| Compound | Symmetry | Theory | Result |
|---|---|---|---|
| C14H10BrN3 | Cc | r2SCAN+rVV10 | electron mass (at 28° from [101]) 1.3 m_e; electron mass (at 27° from [10−1]) 5.4 m_e |
| K3NaRu2O8 | C2/c | r²SCAN | electron mass (at 7° from c) 26 m_e; electron mass (along b) 34 m_e |
| CaV4O8 | Cm | r2SCAN+U | electron mass (along b) 2.6 m_e; electron mass (along a) 3.4 m_e |
| MnTi(PO4)2 | R3 | r2SCAN+U | electron mass (along c) 25 m_e |
| NbO(N2H6)F5·H2O | Pnma | r2SCAN+rVV10 | electron mass (along b) 12 m_e; electron mass (along a) 40 m_e |
| K2MnBr4Cl2 | I4/mmm | r2SCAN+U+rVV10 | electron mass (in the ab plane) 0.95 m_e; electron mass (along c) 0.84 m_e |
| Tl2LaCeS4 | P2/m | r2SCAN+rVV10 | electron mass (along b) 3.9 m_e; electron mass (at 2° from c) 5.5 m_e; electron mass (at 2° from the normal to the bc plane) 7.0 m_e |
| BiIn2TaO8 | Cmmm | r²SCAN | electron mass (along c) 0.25 m_e; electron mass (along a) 0.28 m_e; electron mass (along b) 0.59 m_e |
| C7H8N2 | I-4 | r2SCAN+rVV10 | electron mass (in the ab plane) 5.6 m_e; electron mass (along c) 12 m_e |
| MgBeH4 | I4_1/amd | r²SCAN | electron mass (in the ab plane) 0.51 m_e; electron mass (along c) 0.38 m_e |
| FeTiO3 | Cc | r2SCAN+U | electron mass (at 11° from a) 2.8 m_e; electron mass (at 11° from the normal to the ab plane) 3.1 m_e; electron mass (along b) 3.9 m_e |
| Li2CrO4 | R-3 | r²SCAN | electron mass (in the ab plane) 26 m_e; electron mass (along c) 43 m_e |